1. ordered Ga₀.₇₅Al₀.₂₅N in P3m1, under biaxial strain of -1.2% in the (0001) plane: PBEsol volume per atom 11.0 Å^3/atom
2. Al1 Co1 Ir1 Ta1 in R3m, under biaxial strain of -1% in the (110) plane: LDA net magnetization 0.00 Bohr magnetons per atom
3. Al4 O8 Sn1 in C2/m: r2SCAN conduction-band effective mass 0.43 mₑ
4. ScAu5 in P4/mmm: PBEsol bulk modulus 149 GPa
5. PbSi8C in R3m: HSE06 volume per atom 19.6 Å^3/atom
6. Ag2 Cd1 Si1 Te4 in I4̄2m: HSE06 volume per atom 31.7 Å^3/atom
7. Al1 Rb1 Te2 in I4/mcm, at the lattice parameters of KAlTe₂: HSE06 computed bandgap energy 2.54 eV
8. Ruddlesden–Popper K₂SrTa₂O₇, at a pressure of 9 GPa: r2SCAN computed E_g (direct) 2.993 eV
9. Ca1 Cl2 I1 In1 in Cmc2₁: PBEsol (remark: doubtful) conduction-band effective mass 0.59 mₑ
10. Ga1 Ge1 P1 in P3m1: HSE06 isotropic aggregate V_S 3.533 km s⁻¹, Debye temperature from elastic wave velocities 419.8 K
11. FeIrNi in I4mm: PBEsol volume per atom 11.9 Å^3/atom
12. Li2TlAsSe4 in I-42m: HSE06 mass density 4.876 g/cm3, average distance from each atom to its closest neighbor 2.525 angstrom, unit-cell edge length a 6.949 angstrom, lattice parameter c 8.590 angstrom, first-shell ⟨d⟩ at the Se site 2.324 angstrom
13. Bi1 Mn1 Ru2 in Fm3̄m, at the lattice parameters of MnRu₂Sb: r2SCAN min. optical phonon freq. at Γ (imag. as negative) 190.7 cm⁻¹
14. YNiP2 in I-4m2: r2SCAN unit-cell edge length a 3.809 angstrom, lattice parameter c 9.137 angstrom, mass density 5.251 g/cm3, average distance from each atom to its closest neighbor 2.396 angstrom
15. TiPtAu2 in Cmcm: r2SCAN mass density 16.23 g/cm3, average distance from each atom to its closest neighbor 2.747 angstrom, unit-cell edge length a 5.686 angstrom, lattice parameter b 9.655 angstrom, lattice parameter c 4.747 angstrom, avg. NN distance at the Au site (12 neighbors) 2.853 angstrom
16. DyTi2Co2 in I4/mmm: PBEsol volume per atom 16.3 Å^3/atom